Simulation summary

1. VCr₂B₂ (vanadium chromium boride) [Pmma]: r2SCAN meta-GGA bulk modulus 211 GPa